Simulation summary

Formula & Case & Method & Remark & Thermochemical reaction threshold ΔE(0 K) [eV] \\
\hline
gas-phase dissociative ionization e⁻ + MeCp → C5H4 (SMILES [C]1C=CC=C1) + CH3⁺ + 2 e⁻ & parent molecule: methylcyclopentadienyl radical & ωB97M-V//ωB97X-D3(BJ) & not checked against measurements & 14.28 \\
gas-phase dissociative electron attachment e⁻ + SiMe2(NCO) → SiMe2⁻ + NCO & - & r2SCAN-D4//ωB97X-D3(BJ) & not checked against measurements & 3.64 \\